DFT-LDA run on rutile cell of 8 TiO2 formula units in which 1 Y and 1 Ta occupy Ti sites, most stable ordering identified (Cm), optimized at zero stress, undistorted rutile axes labeled so that a ≤ b (remark: the same calculation in r2SCAN+rVV10 missed its lab check; the cell is polar, so this may be a frozen ferroelectric's response; undoped rutile TiO2 comes out much too soft) finished: a-axis soft-mode frequency = 48 1/cm, frequency of the soft mode polarized along b = 48 1/cm, soft-mode wavenumber along c = 95 1/cm, soft-mode fraction of the ionic dielectric constant along a = 0.18, ratio of the soft-mode dielectric strength to the ionic permittivity along b = 0.18, proportion of the ionic dielectric response along c arising from the soft phonon = 0.43
RPBE//PBE0-D3(BJ) run on gas-phase reaction AlH2(MeCp) → AlH3 + cyclo[C(CH2)CHCHCHCH] (remark: the same calculation in ωB97M-V missed its lab check) finished: ΔH_rxn at 298 K = 163.2 kJ mol⁻¹